DFT results

(110)-oriented TiVMoCo surface (space group F-43m, No. 216), 10.5-Å-thick slab by HSE06 hybrid DFT => average DOS within approximately ±0.2 eV of the Fermi level 0.503 states/eV per atom
ScPdCuSn (space group F-43m, No. 216) by HSEsol => calculated electronic band gap 0.0 eV